Simulation summary

Crystal & Symmetry & Theory & Result \\
\hline
Ge3Mg8Si & Pm-3m & DFT (LDA) & bulk modulus K 59 GPa \\
GeO8Ti3 & R3m & WC & calculated Eg 3.4 eV \\